Calculated properties

Q: What does CAM-B3LYP give for K₃RbAl₄As₄O₂ (P1) (remark: doubtful: it includes the strain energy of another functional's geometry)?
A: The mixing enthalpy with respect to C2/m Rb₂Al₂As₂O and C2/m K₂Al₂As₂O is 2.286 meV/atom.

Task: estimate the r2SCAN meta-GGA result for KRbAl₂As₂O (P-1).
Answer: mixing enthalpy with respect to C2/m Rb₂Al₂As₂O and C2/m K₂Al₂As₂O 2.926 meV/atom